DFT-PBEsol predicts that Zr substituting for Hf in HfIr3 (Pm-3m) (1 in 8) has a substitution energy of 0.3 eV.

r2SCAN+SOC gives Sb replacing Si (Sb_Si) (next to 1 Mo, 5 Pt and 2 Si) in Pt2MoSi3 (Pmc21) (1/12 substitution) (remark: doubtful: it includes the strain energy of another functional's geometry) a substitution energy of 1.7 eV.

MACE-MPA-0 (machine-learned potential) predicts that Ga substituting for Al in ScIn2AlO6 (R3) (1 in 4) has a substitution energy of 2.8 eV.

DFT-r2SCAN predicts that Li replacing Ga (Li_Ga) in Ga2Y (P6/mmm) (1/16 substitution) (remark: doubtful: it includes the strain energy of another functional's geometry) has a substitution energy of 1.7 eV.

PET-OMAD-S (machine-learned potential) predicts that Mo substituting for Nb in Nb (Im-3m) (1 in 32) has a substitution energy of -0.2 eV.

DFT-PBE gives S replacing P (S_P) (site 1 of 3) in NaGe3P3 (Pmc21) (1/12 substitution) a substitution energy of 0.5 eV.

DFT-r2SCAN predicts that Ga substituting for In (site 2 of 2) in CuIn2Al3O8 (P1) (1 in 4) (remark: doubtful: it includes the strain energy of another functional's geometry) has a substitution energy of -0.6 eV.

DFT (LDA) gives Sb replacing W (Sb_W) in WTaTe4 (P-6m2) (1/4 substitution) (remark: doubtful: it includes the strain energy of another functional's geometry) a substitution energy of 2.6 eV.

DFT-PBE predicts that Bi substituting for Ge in Si2GeSn (P3m1) (1 in 9) (remark: doubtful: it includes the strain energy of another functional's geometry) has a substitution energy of 1.3 eV.

MACE-MPA-0 (machine-learned potential) predicts that Mg replacing Al (Mg_Al) (site 1 of 3) in ordered Ga0.25Al0.75N (Pm) (1/12 substitution) has a substitution energy of 1.8 eV.

PBE+D3(BJ) gives Li replacing Zn (Li_Zn) (site 2 of 3) in 6H-ZnS (1/18 substitution) (remark: doubtful: it includes the strain energy of another functional's geometry) a substitution energy of 0.4 eV.

SevenNet-l3i5 (machine-learned potential) predicts that Cl replacing O (Cl_O) in ordered Mg0.5Zn0.5O (R-3m) (+2.4% equibiaxial strain in (0001) ∥ cubic {111}, replacing 1 in every 14) has a substitution energy of 4.0 eV.